Simulation summary

## In3GaTe4 in R-3m, (11-20) face, t_film = 4.3 Å
HISS results
remark: doubtful: it includes the strain energy of another functional's geometry
surface energy: 0.08 J/m2

## In4AlN5 in Cm, (010) face, t_film = 6.9 Å
PET-MAD-S 1.6 (machine-learned potential) results
surface energy: 1.56 J/m2

## Ta3W2Mo in P2/m, (100) face, t_film = 5.6 Å
HSE06 hybrid DFT results
remark: doubtful: it includes the strain energy of another functional's geometry
surface energy: 3.52 J/m2

## InGa3N2As2 in Cm, (010) surface, 5.4 Å film
r²SCAN+D3(BJ) results
surface energy: 0.38 J/m2

## TiPt2Cu in P4/mmm, (110) face, t_film = 4.6 Å
r²SCAN+SOC results
surface energy: 1.55 J/m2

## Bi2S2Se in Immm, (010) face, t_film = 8.3 Å
DFT-LDA results
remark: doubtful: it includes the strain energy of another functional's geometry
surface energy: 0.35 J/m2

## Ta3Mo in I4/mmm, (100) face, t_film = 11.5 Å
HSE06 hybrid DFT results
remark: doubtful: it includes the strain energy of another functional's geometry
surface energy: 2.73 J/m2

## Cs2Sb2Al2O7 in P-3m1, (10-10) face, t_film = 9.9 Å
HSE06 hybrid DFT results
surface energy: 1.02 J/m2

## Mg2PdAu8 in C2/m, (110) face, t_film = 11.6 Å
r2SCAN meta-GGA results
surface energy: 1.23 J/m2

## Cd3SeTe2 in Cc, (010) surface, 13.5 Å film
HISS results
remark: doubtful: it includes the strain energy of another functional's geometry
surface energy: 0.31 J/m2

## BaCuBiTe3 in P21/m, (010) surface, 8.8 Å film
r2SCAN meta-GGA results
surface energy: 0.33 J/m2

## Ti2MoAl in P4/mmm, (110) face, t_film = 11.4 Å
r²SCAN+SOC results
surface energy: 2.26 J/m2

## In3GaP3Sb in Amm2, (010) face, t_film = 20.9 Å
mBEEF results
remark: doubtful: it includes the strain energy of another functional's geometry
surface energy: 0.72 J/m2

## LaAgZn2 in Pnma, (100) face, t_film = 10.5 Å
r2SCAN meta-GGA results
surface energy: 1.10 J/m2

## SrHF (strontium hydride fluoride) in P4/nmm, (100) face, t_film = 14.3 Å
r2SCAN meta-GGA results
surface energy: 0.58 J/m2

## CaYPt2 in Amm2, (110) face, t_film = 10.0 Å
HSE12s results
remark: doubtful: it includes the strain energy of another functional's geometry
surface energy: 0.91 J/m2

## Ba2MgF6 in I4/mmm, (100) face, t_film = 4.0 Å
r²SCAN+SOC results
remark: doubtful: it includes the strain energy of another functional's geometry
surface energy: 0.46 J/m2

## MgZnO2 in I41/amd, (001) surface, 4.3 Å film
rigid-ion Morse (force field) results
surface energy: 1.05 J/m2

## MgYPt2 in P4/mmm, (110) surface, 9.8 Å film
BLYP results
remark: doubtful: it includes the strain energy of another functional's geometry
surface energy: 0.80 J/m2

## MgLaRhSi2 in I-4m2, (100) face, t_film = 10.3 Å
r²SCAN+SOC results
remark: doubtful: it includes the strain energy of another functional's geometry
surface energy: 1.47 J/m2

## CaIrCoSi2 in I-4m2, (100) face, t_film = 4.0 Å
HSEsol results
remark: doubtful: it includes the strain energy of another functional's geometry
surface energy: 1.81 J/m2

## Sc2Ni2Zn in Immm, (010) face, t_film = 7.7 Å
SevenNet-l3i5 (machine-learned potential) results
surface energy: 1.40 J/m2

## Ru3CuAl2 in P-3m1, (10-10) face, t_film = 7.3 Å
BEEF-vdW results
remark: doubtful: it includes the strain energy of another functional's geometry
surface energy: 2.21 J/m2

## UReB4 in Cmmm, (010) face, t_film = 4.6 Å
LDA+SOC results
remark: doubtful: it includes the strain energy of another functional's geometry
surface energy: 3.28 J/m2

## Sc2Pd3Sn2 in R3m, (11-20) face, t_film = 9.1 Å
r²SCAN+SOC results
remark: doubtful: it includes the strain energy of another functional's geometry
surface energy: 1.28 J/m2

## RuZn4 in I4/m, (110) surface, 13.2 Å film
DFT (PBEsol) results
surface energy: 1.22 J/m2

## TaMo in C2/m, (010) face, t_film = 6.8 Å
MACE-MPA-0 (machine-learned potential) results
surface energy: 2.79 J/m2

## Zr4Al in I4/m, (110) surface, 14.9 Å film
MACE-MPA-0 (machine-learned potential) results
surface energy: 1.84 J/m2

## Y2PdGe in P21/m, (001) surface, 14.5 Å film
HSE06 hybrid DFT results
remark: doubtful: it includes the strain energy of another functional's geometry
surface energy: 1.30 J/m2

## MnNi3Ga2 in P-3m1, (10-10) face, t_film = 14.0 Å
HSE06 hybrid DFT results
remark: doubtful: it includes the strain energy of another functional's geometry
surface energy: 1.75 J/m2

## TaWSi4 in P4/mmm, (101) face, t_film = 12.0 Å
WC results
remark: doubtful: it includes the strain energy of another functional's geometry
surface energy: 2.37 J/m2

## Sc4CoCu3 in P4/mmm, (110) face, t_film = 6.7 Å
HSE06 hybrid DFT results
remark: doubtful: it includes the strain energy of another functional's geometry
surface energy: 1.53 J/m2